First-principles data

When N on O's site next to Ta on Hf's site in HfO2 (Pca21) (charge +1, spin 1/2, on the O site with 3 Hf at a mean 2.10 Å, about C1 symmetry, nucleus: Ta with 1 N at 2.00 Å and 6 O at 2.02 to 2.15 Å, part of the defect, 2.0 Å from the atom with the most spin) is calculated with HSE06 hybrid DFT (remark: transition-metal guests' couplings missed their lab check; the PAW potential made test molecules' isotropic parts too large; the electron may be partly the host's own; the isotropic part lacks core polarization; in a test radical the isotropic part was over 25% off the all-electron value), the ¹⁸¹Ta hyperfine matrix eigenvalue with the smallest absolute value is -76.1 MHz, the A(¹⁸¹Ta) principal component (intermediate in magnitude) is -82.1 MHz and the principal ¹⁸¹Ta hyperfine coupling constant (largest in magnitude) is -84.3 MHz.